First-principles data

| compound | case | theory | remark | result |
|---|---|---|---|---|
| TiN(111) with NH adsorbed at 100% of the lattice positions that the next N atoms would occupy | adsorbed product of the step N-H* + WF6 → N-WF5* + HF, θ = 1.08 nm⁻² | r2SCAN on r2SCAN+rVV10 geometries | an idealized termination; the product may have lower forms | work function with the adsorbate 5.04 eV |
| adsorbate-free cubic-phase TaN(100) with structural distortion | F atom (bonded to C; one of 3 alike) of intact adsorbed CF3COOH, θ = 0.65 nm⁻² | r2SCAN ΔSCF on r2SCAN+rVV10 geometries | not checked against measurements; the thin slab distorts; the surface is metastable, as it has a lower form; the slab is probably too thin, so it may be 0.4 eV off | core-level F 1s binding-energy shift (relative to F bonded to C in gaseous CF3COOH, after adding the adsorbate-free surface's work function) -3.16 eV; initial-state part of the F 1s shift (relative to F bonded to C in gaseous CF3COOH, after adding the adsorbate-free surface's work function) -1.25 eV; final-state (screening) part of the F 1s shift (relative to F bonded to C in gaseous CF3COOH, after adding the adsorbate-free surface's work function) -1.91 eV |
| α-Al2O3 | Al self-interstitial, μ_tot(q = 0) = 1 μB, μ_tot(q = -1) = 0 μB, q = 0 in a metastable atomic configuration | HSE06 | such barriers missed their lab check, and real ones can be far lower | classical capture barrier from the configuration-coordinate curves (electron capture at charge 0) 0.03 eV; Marcus capture barrier (electron capture at charge 0) 0.02 eV |
| a single W adatom on Ru(0001) with Cr in a quarter of its top layer | - | PBEsol | the added element's arrangement is assumed | distance to the nearest Ru atom (at the easiest hop's saddle) 2.27 Å; height above the clean surface's outermost atom (at the easiest hop's saddle) 1.71 Å; Bader charge (at the easiest hop's saddle) 0.30 e; magnitude of its Hirshfeld spin moment (at the easiest hop's saddle) 0.08 μB |